compound & symmetry & case & method & remark & calculated band gap [eV] & experiment \\
\hline
tetragonal BiCe2O2 & I4/mmm & -1.5% biaxial strain in the (100) plane & PBEsol & - & 0.00 & - \\
rhombohedral germanium monoselenide & R3m & -1% biaxial strain in the (0001) plane & GW (G0W0 from PBE) & doubtful: the step to a band edge, which was taken from another method's bands, may not hold here & 0.17 & unstrained GeSe (orthorhombic, Pnma): band gap = 1.16 eV \\
tetragonal SnCdAg2O4 & P4mm & - & HSE06 & - & 0.00 & - \\
monoclinic Al2GaInN4 & Cm & +2% biaxial strain in the (001) plane, other dimensions held & HSE06@PBE & - & 2.72 & - \\